{"formula": "Rb6AlSb3", "sg": "P21/m", "xc": "DFT-r2SCAN", "remark": "The slope is steeper than 3 meV/K, far beyond any that we have tested, so it's doubtful; By 300 K the gap moves by over half of itself, which is too much for a theory of second order", "dE_g/dT at 300 K [meV/K]": -3.13, "zero-point motion correction to the bandgap [meV]": -205, "total bandgap shift (zero-point + thermal) at 300 K [meV]": -1015, "ΔEg (0 K → 300 K) [meV]": -810, "average electronic contribution to the dielectric constant": 6.10, "mean static relative permittivity εs": 10.9}